First-principles data

Formula & Space group & System & Functional & Remark & Result \\
\hline
CsPtGa$_{2}$ & R$\bar{3}$m, rhombohedral & - & r²SCAN & - & B$_{0}$ 44 GPa \\
Ti$_{12}$Ta$_{8}$PdPt$_{2}$Au$_{9}$C$_{16}$ & P$\bar{3}$m1, trigonal & - & r²SCAN & with spin-orbit coupling & ΔE vs. competing phases 46 meV/atom \\
Zn(NH$_{2}$)F & I2$_{1}$2$_{1}$2$_{1}$, orthorhombic & - & r2SCAN+rVV10 & - & formation energy per atom -1.07 eV/atom \\
ordered ScTe$_{0.5}$S$_{0.5}$ & R$\bar{3}$m, rhombohedral & - & r²SCAN & - & volume per atom 21.3 Å3/atom \\
GaV$_{3}$O$_{9}$ & C2/c, monoclinic & - & r²SCAN & - & volume per atom 15.0 Å3/atom \\
SmNiSn(101) slab & Pnma, orthorhombic & NSP calculation & r²SCAN & - & surface energy γ 1.01 J/m2 \\
LaZn3As3 & R-3 & - & r²SCAN & - & elastic shear modulus 36 GPa; Young modulus 91 GPa \\
Na3SbO & P-1 & - & r2SCAN+rVV10 & - & net spin moment 0.00 μ_B/atom \\
RhIrP(001) slab & Pnma, orthorhombic & - & r²SCAN & - & surface energy γ 1.60 J/m2 \\
perovskite SrIrO$_{3}$ & - & - & r²SCAN & - & density 8.85 g/cc; ΔE vs. competing phases 51 meV/atom; crystal binding energy relative to isolated atoms 5.28 eV/atom; total DOS at the Fermi energy 0.40 per eV per atom \\
ordered Ba$_{1.5}$Sr$_{1.5}$LuIrO$_{6}$(11$\bar{2}$0) slab & R32, rhombohedral & - & r²SCAN & - & surface energy γ 0.88 J/m2 \\
Ag2(AsF6)F & Fd-3m & - & r2SCAN+rVV10 & - & elastic shear modulus 5 GPa; Young modulus 15 GPa \\